DFT results

Ag₂F₆In₂S (Fd3̄m) by r2SCAN → volumetric mass density 5.52 g/cm³, formation energy ΔEcp relative to the most competing phases 56 meV per atom, cohesive energy 3.70 eV/atom
Ni-Cu-In-Sn compound Ni₈Cu₃In₄Sn₄ (Amm2) by r2SCAN → volume per atom 16 Å^3/atom
Be₃CdPo₄ (I4̄2m) by DD-RSH-CAM with spin-orbit coupling → theoretical energy by which the lowest direct gap exceeds the band gap with the DD-RSH-CAM functional 0.00 eV
ordered Mg₀.₂₅Hg₀.₇₅S (P4̄3m) by HSEsol → total magnetic moment per atom 0.0 μB/atom
Th-Al compound ThAl₃ (P6₃/mmc) by r2SCAN → shear modulus μ 46 GPa, Young's modulus (Y) 118 GPa
ScTaO₄ (scandium tantalum oxide) (P4̄2₁m) by r2SCAN → volumetric mass density 6.78 g/cm³, formation energy ΔEcp relative to the most competing phases 19 meV per atom, cohesive energy 7.35 eV/atom
Ca4PbS5 (I4/m) by r²SCAN+rVV10 → theoretical E_gap 2.3 eV
NiTh₂S₄ (nickel thorium sulfide) (P2₁) by r²SCANh → total magnetic moment per atom 0.0 μB/atom
Ta4CN3 (Fdd2) by r2SCAN → enthalpy of formation -1.1 eV/atom
FHInNO₄ (C2/m) by HSE06+D3 → theoretical E_gap 5.2 eV
AlAs₂CsS₄Se (P1) by r2SCAN → theoretical E_gap 2.1 eV
(1 1 1)-oriented BiCLa₃ surface (Pnma) by r2SCAN → E_vac − EF 2.7 eV
Zr₂Ge₃ (zirconium germanide) (Cmcm), without spin polarization by r2SCAN → volume per atom 19 Å^3/atom
(0 1 0)-oriented Cs₃SbSe₄ surface (Pnma) by HSE06, as a correction to r²SCAN+rVV10 → HSE06 ionisation potential (IP) 4.56 eV, EA (HSE06, most stable surface) 1.91 eV
ordered Sr₀.₅Ca₀.₅HfO₃ (R3̄) by r2SCAN → K0 133 GPa
Mn-Fe compound Mn₂Fe (I4/mmm) by r2SCAN → total magnetic moment per atom 0.0 μB/atom